the gas-phase dissociation HfCl3(OSiH3) → HfCl2(OSiH3) + Cl
functional: PBE0-D3(BJ)//ωB97X-D3(BJ)
remark: not checked against measurements
dissociation energy at 0 K: 5.23 eV

antiparallel bilayer SnSe2 sliding from AbC AcB to AbC BaC stacking, stacking notation starts at the bottom, capitals mark anions
functional: LDA
remark: not checked against measurements
fixed lattice constant (a = a_monolayer): 3.771 angstrom
Δ(V_vac,top − V_vac,bottom): -77.8 mV
switchable out-of-plane polarization P_2D (half the absolute change in dipole per area): 0.344 pC/m
sliding energy barrier: 31.92 meV per unit cell
E_barrier/A for interlayer sliding: 2.592 meV/Å^2
peak interlayer shear stress τ_max: 601 MPa

adsorbed O atom on O-precovered Mo(110), precoverage 8.0 × 10¹⁴ cm⁻², 1.12 nm² surface supercell
functional: r²SCAN+rVV10//rev-vdW-DF2
remark: the same calculation in rev-vdW-DF2 missed its lab check on clean surfaces
E_f (vs. H2O(g), H2(g)): -1.45 eV
shift in adsorption energy vs. the clean surface (positive if weaker): 0.46 eV

gaseous Ge(NHMe)(NEtMe)⁺, doublet, cation of: (ethylmethylamido)(methylamido)germanium
functional: ωB97X-D3(BJ)
E_ZPE: 4.468 eV

gas-phase abstraction Ru(CH2CHCHCH2)(PhEt) + H → Ru(cyclo[C(CHCH3)CHCHCHCHCH])(CH2CHCHCH2) + H2, PhEt: ethylbenzene
functional: ωB97M-V//ωB97X-D3(BJ)
κ_Eckart (highest TS, 100 °C): 3.6
κ_Eckart (highest TS, 200 °C): 2.2
κ_Eckart (highest TS, 300 °C): 1.7
κ_Eckart (highest TS, 400 °C): 1.5

Al on Zr's site in a stack of orthorhombic Hf0.5Zr0.5O2 between TiN(111) electrodes, 2.8 Å from the electrode's outer plane at interface 1, at a site bonded to 6 O, 6.3×10¹³ per cm²
functional: PBEsol
remark: one site in one model
ΔN_Bader of the electrode due to the defect (positive for electrons gained): -0.36
Bader charge of the Al atom: 1.60 e

wurtzite cadmium sulphide [P63mc], Cd-site Zr
functional: DD-RSH-CAM
free-to-bound emission linewidth at room temperature (hole capture in charge state +1): 0.38 eV

the gas-phase ligand exchange SiH3N(CH3)2 + AlH(CH3)2 → SiH4 + Al(N(CH3)2)(CH3)2
functional: transition-state theory with Eckart tunneling on r²SCAN-D4//ωB97X-D3(BJ)
remark: not checked against measurements; overstated, as the saddle lies below the reactants
base-10 logarithm of the limiting high-pressure rate constant k_∞ in cm³ molecule⁻¹ s⁻¹ at 100 °C: -9.5
base-10 logarithm of the limiting high-pressure rate constant k_∞ in cm³ molecule⁻¹ s⁻¹ at 200 °C: -10.5
base-10 logarithm of the limiting high-pressure rate constant k_∞ in cm³ molecule⁻¹ s⁻¹ at 300 °C: -11.4
base-10 logarithm of the limiting high-pressure rate constant k_∞ in cm³ molecule⁻¹ s⁻¹ at 400 °C: -12.0

dissociation of SnOF2 into SnF2 and O in the gas phase
functional: CCSD(T)//ωB97X-D3(BJ)
remark: not checked against measurements
dissociation energy at 0 K: 2.01 eV

the gas-phase reaction IrCp(cod) → Ir(cod) + Cp, cod: 1,5-cyclooctadiene
functional: a collision-limit estimate on CCSD(T)//PBE0-D3(BJ)
remark: not checked against measurements
upper-bound log10 k(p→∞) at 200 °C, with k in s⁻¹: -32.6
upper-bound log10 k(p→∞) at 300 °C, with k in s⁻¹: -23.3
upper-bound log10 k(p→∞) at 400 °C, with k in s⁻¹: -16.8

amorphous InGaZnO_x (In/Ga/Zn molar ratio 3/1/2), O atom (bonded to 2 In and 1 Ga; 3.13 Å from the defect) at an O vacancy holding one H (charge +1; as H on metal; the missing O was bonded to 3 In; nearest metals In at 2.0 Å, In at 2.0 Å, In at 2.2 Å, Ga at 3.5 Å and Zn at 3.7 Å)
functional: HSE06 on r²SCAN geometries
remark: such values missed their lab check; a learned potential made the glass
NQCC C_Q for ¹⁷O: 5.42 MHz

(2×2)-O/Ru(0001) (0.25 ML, hcp hollow), C atom (bonded to 3 H and N; C-N 1.40 Å; one of 3 alike) of intact adsorbed Al(NMe2)3, 0.99 nm⁻² coverage
functional: PBEsol ΔSCF on r²SCAN+rVV10 geometries
remark: its lab check passed, but had no case like this
binding energy E_b of the carbon 1s level with respect to the Fermi energy after calibration to one experimental line: 284.97 eV